First-principles data

When La2SnN (space group Cccm) is calculated with r2SCAN+rVV10, the average Bader charge of La is 1.53 e, the average Bader charge of Sn is -1.35 e and the average Bader charge of N is -1.71 e.

When NaCuThTe3 (space group Cmcm) is calculated with r2SCAN+rVV10, the average Bader charge of Na is 0.87 e, the average Bader charge of Cu is 0.12 e, the average Bader charge of Th is 2.02 e and the average Bader charge of Te is -1.00 e.

We ran r2SCAN on LaZn3In (space group Cmme) and found that its average Bader charge of La is 1.48 e, its average Bader charge of Zn is -0.37 e and its average Bader charge of In is -0.36 e.

We ran r2SCAN+rVV10 on Ag5Os2Cl12 (space group P-1) and found that its average Bader charge of Ag is 0.63 e, its average Bader charge of Os is 1.20 e and its average Bader charge of Cl is -0.46 e.

When Ca2Cu(PO4)2 (space group P-1) is calculated with r2SCAN+U, the average Bader charge of Ca is 1.67 e, the average Bader charge of Cu is 1.28 e, the average Bader charge of P is 3.87 e and the average Bader charge of O is -1.54 e.

When Ba2ZnN (space group Pnma) is calculated with r2SCAN+rVV10, the average Bader charge of Ba is 1.18 e, the average Bader charge of Zn is -0.66 e and the average Bader charge of N is -1.70 e.

We ran r2SCAN on YCr2S4 (space group Imma) and found that its average Bader charge of Y is 2.01 e, its average Bader charge of Cr is 1.34 e and its average Bader charge of S is -1.17 e.

When Y4RhSn8 (space group Pmm2) is calculated with r2SCAN, the average Bader charge of Y is 1.59 e, the average Bader charge of Rh is -1.24 e and the average Bader charge of Sn is -0.64 e.

We ran r2SCAN+rVV10 on SrAg2Sb2 (space group P4/nmm) and found that its average Bader charge of Sr is 1.45 e, its average Bader charge of Ag is -0.26 e and its average Bader charge of Sb is -0.47 e.

When CsTlSnCl4 (space group I4mm) is calculated with r2SCAN+rVV10, the average Bader charge of Cs is 0.89 e, the average Bader charge of Tl is 0.78 e, the average Bader charge of Sn is 1.32 e and the average Bader charge of Cl is -0.75 e.

We ran r2SCAN+U on Ca3Mn2V3O12 (space group Ia-3d) and found that its average Bader charge of Ca is 1.63 e, its average Bader charge of Mn is 1.63 e, its average Bader charge of V is 2.19 e and its average Bader charge of O is -1.23 e.

When Rb3Br2Cl (space group Immm) is calculated with r2SCAN+rVV10, the average Bader charge of Rb is 0.84 e, the average Bader charge of Br is -0.83 e and the average Bader charge of Cl is -0.86 e.

We ran r2SCAN on YRuZn2 (space group P21/m) and found that its average Bader charge of Y is 1.60 e, its average Bader charge of Ru is -1.14 e and its average Bader charge of Zn is -0.23 e.

We ran r2SCAN on Ba5In (space group P4/mmm) and found that its average Bader charge of Ba is 0.34 e and its average Bader charge of In is -1.62 e.

When La2Pd5Zn4 (space group Fmmm) is calculated with r2SCAN, the average Bader charge of La is 1.61 e, the average Bader charge of Pd is -0.73 e and the average Bader charge of Zn is 0.11 e.

When Y3Ni8Sn (space group R3m) is calculated with r2SCAN, the average Bader charge of Y is 1.53 e, the average Bader charge of Ni is -0.57 e and the average Bader charge of Sn is -0.02 e.

We ran r2SCAN on La6CoNiSn2 (space group I4/mmm) and found that its average Bader charge of La is 1.12 e, its average Bader charge of Co is -1.37 e, its average Bader charge of Ni is -1.40 e and its average Bader charge of Sn is -1.99 e.

When C26H32N2O8 (space group P-1) is calculated with r2SCAN+rVV10, the average Bader charge of C is 0.34 e, the average Bader charge of H is 0.12 e, the average Bader charge of O is -1.25 e and the average Bader charge of N is -1.33 e.

We ran r2SCAN on LaScSi4 (space group Pbam) and found that its average Bader charge of La is 1.47 e, its average Bader charge of Sc is 1.45 e and its average Bader charge of Si is -0.73 e.

When Sr2Co2As2N (space group C2/m) is calculated with r2SCAN, the average Bader charge of Sr is 1.42 e, the average Bader charge of Co is 0.40 e, the average Bader charge of As is -1.10 e and the average Bader charge of N is -1.42 e.

We ran r2SCAN on Al(SeO4)F (space group C2/c) and found that its average Bader charge of Al is 2.63 e, its average Bader charge of Se is 3.09 e, its average Bader charge of O is -1.21 e and its average Bader charge of F is -0.89 e.

We ran r2SCAN on Rb2BaZn2O4 (space group C2/m) and found that its average Bader charge of Rb is 0.82 e, its average Bader charge of Ba is 1.52 e, its average Bader charge of Zn is 1.15 e and its average Bader charge of O is -1.36 e.

When Rh2Pd3Pt2 (space group P-1) is calculated with r2SCAN, the average Bader charge of Rh is 0.18 e, the average Bader charge of Pd is 0.03 e and the average Bader charge of Pt is -0.22 e.

When SrPtBr6 (space group C2/c) is calculated with r2SCAN+rVV10, the average Bader charge of Sr is 1.62 e, the average Bader charge of Pt is 0.65 e and the average Bader charge of Br is -0.38 e.